AsCdPSi(001) slab in I212121, No. 24, outermost layer half a layer of As, subsurface CdSi by DFT-r2SCAN -> surface energy γ 0.90 J/m2
Ga(SO4)F in C2/c, (11-1) surface, ending in O over S, O and 2 O by DFT-r2SCAN -> surface energy γ 0.53 J/m2
AuEuSb(10-12) slab in P63/mmc, No. 194, outermost layer AuSb, subsurface 2 Eu by r²SCAN+rVV10 -> surface energy γ 0.82 J/m2
rock salt thulium antimonide(111) slab, outermost layer half a layer of Tm, subsurface Sb by r²SCAN+rVV10 -> surface energy γ 1.68 J/m2
Sr5Co2N4 in P4/ncc, (001) surface, ending in 4 Sr over 4 N by DFT-r2SCAN (remark: The ionisation energy lies outside the usual range, so it may be wrong) -> surface energy γ 0.59 J/m2
Al2Ga2La(101) slab in I4/mmm, No. 139, outermost layer half a layer of La, subsurface Al by DFT-r2SCAN -> surface energy γ 1.07 J/m2
CdSiAs2 in P-4m2, (001) surface, ending in half a plane of Cd over As by DFT-r2SCAN -> surface energy γ 0.59 J/m2
β-manganese dioxide(100) slab in P42/mnm, No. 136, outermost layer O, subsurface Mn by r²SCAN+U -> surface energy γ 1.51 J/m2
C3Hf2Ta2(201) slab in C2/m, No. 12, outermost layer Hf, subsurface C by DFT-r2SCAN -> surface energy γ 2.59 J/m2
BiCaFS2(112) slab in P4/nmm, No. 129, outermost layer S (out of CaS), subsurface Bi, half a layer of F, S, Ca (out of CaS) and CaS by r²SCAN+rVV10 -> surface energy γ 0.62 J/m2
N2TiV(100) slab in P4/mmm, No. 123, outermost layer half a layer of VN, subsurface TiN by DFT-r2SCAN -> surface energy γ 2.71 J/m2
C9H11Cd2NO13(100) slab in P-1, No. 2, outermost layer H (out of H2O2), subsurface half a layer of H, HO2 (out of H2O2) and 2 O by r²SCAN+rVV10 -> surface energy γ 0.28 J/m2
alpha-PdTi(001) slab, outermost layer Pd, subsurface Ti by DFT-r2SCAN -> surface energy γ 1.68 J/m2
N8NbTi7(110) slab in Fm-3m, No. 225, outermost layer half a layer of Ti4N4, subsurface Ti3NbN4 by DFT-r2SCAN -> surface energy γ 2.89 J/m2
C2N7O6Rb(010) slab in P-1, No. 2, outermost layer O, subsurface O and N by DFT-r2SCAN -> surface energy γ 0.08 J/m2
Gd2AlGe2 in C2/c, (001) surface, ending in half a plane of Al over Gd by DFT-r2SCAN -> surface energy γ 1.28 J/m2
AuSnZnZr(111) slab in Pmmm, No. 47, outermost layer AuSnZnZr, subsurface AuSnZnZr by DFT-r2SCAN -> surface energy γ 1.15 J/m2
AuCoF6(010) slab in P-1, No. 2, outermost layer F, subsurface F and F by r²SCAN+U+rVV10 -> surface energy γ 0.22 J/m2
LaInO3 in P63/mmc, (11-20) surface, ending in LaInO3 over LaInO3 by DFT-r2SCAN -> surface energy γ 0.99 J/m2
O4PtSn(110) slab in I41md, No. 109, outermost layer 2 O, subsurface PtSn by DFT-r2SCAN -> surface energy γ 1.76 J/m2
La2RhN3 in Immm, (001) surface, ending in N over La by DFT-r2SCAN -> surface energy γ 1.18 J/m2
AsNZr3(100) slab in Cmcm, No. 63, outermost layer AsNZr3, subsurface AsNZr3 by DFT-r2SCAN -> surface energy γ 2.05 J/m2
AlFeGa4(001) slab in I4/mcm, No. 140, outermost layer half a layer of Al, subsurface 2 Ga by DFT-r2SCAN -> surface energy γ 1.14 J/m2
Tb2Si2O7 in P-1, (01-1) surface, ending in 3 O over O by DFT-r2SCAN -> surface energy γ 1.11 J/m2
Th2Tl(211) slab in I4/mcm, No. 140, outermost layer Tl, subsurface Th by DFT-r2SCAN -> surface energy γ 1.07 J/m2
Bi10Ca11(001) slab in I4/mmm, No. 139, outermost layer half a layer of Bi, subsurface 4 Ca by r²SCAN+rVV10 -> surface energy γ 0.80 J/m2
Ca9Ge3N2(10-10) slab in P-3m1, No. 164, outermost layer half a layer of CaGe, subsurface 2 Ca by DFT-r2SCAN -> surface energy γ 0.79 J/m2
ClCsF3Sb(101) slab in I-42m, No. 121, outermost layer half a layer of F, subsurface half a layer of F and F by DFT-r2SCAN -> surface energy γ 0.16 J/m2
selenium monosulfide(133) slab in Fddd, No. 70, outermost layer SeS, subsurface SeS and SeS by r²SCAN+rVV10 -> surface energy γ 0.05 J/m2
MoNb9O25(100) slab in C2, No. 5, outermost layer O, subsurface Nb, O (out of NbO), half a layer of O, Nb (out of NbO), O, O and O by r²SCAN+U -> surface energy γ 0.92 J/m2
cesium tungstate(001) slab in Pnma, No. 62, outermost layer O, subsurface CsWO by DFT-r2SCAN -> surface energy γ 0.34 J/m2
Co2Y6Zn(011) slab in Immm, No. 71, outermost layer half a layer of Zn, subsurface Y by DFT-r2SCAN -> surface energy γ 1.11 J/m2